Compound & System & Theory & Remark & Isotropic ¹³⁹La hyperfine coupling a [MHz] & Axial ¹³⁹La hyperfine coupling b (A∥ = a + 2b) [MHz] \\
\hline
A-type lanthanum sesquioxide & Sr$_{La}$–V$_{O}$ pair, charge 0, spin 1/2, on the O site with 6 La at a mean 2.73 Å, about Cs symmetry, nucleus: La with 6 O at 2.30 to 2.71 Å, 4.12 Å from the atom with the most spin, mean of 2 alike & PBEsol on HSE06 geometries & the isotropic part lacks core polarization & 142 & 20.2 \\